- ZrAuGa (space group F-43m), ε = +1.5% along [001], all other strain components zero: DD-PBE0 theoretical lowest direct bandgap 0.723 eV
- ZnAlSbTe (space group R3m), ε = +2% along [1-100], all other strain components zero: DFT-PBEsol theoretical lowest direct bandgap 0.969 eV
- Cs2RbTlPd2S4 (space group Cm), under +2.25% shear between [001] and [010]: DD-RSH-CAM theoretical lowest direct bandgap 2.813 eV
- ordered Cd0.4Hg0.6S0.6Se0.4 (space group Imm2): HSE12s theoretical lowest direct bandgap 0.829 eV, mh* (harmonic average over directions) 0.203 m0
- Cs2AcLaSeS3 (space group Pm): PBEsol0 theoretical lowest direct bandgap 3.921 eV
- MgCu2GeSe3Te (space group Cm), on the lattice of MgCu2SiSe3Te: DFT-HSE06 theoretical lowest direct bandgap 1.211 eV
- NaInSe2 (space group C2), keeping the NaInS2 lattice: DFT-HSE06 theoretical lowest direct bandgap 2.287 eV
- Bi4Sb2S3 (space group P-3m1): sX-LDA theoretical lowest direct bandgap 0.831 eV, mh* (harmonic average over directions) 0.195 m0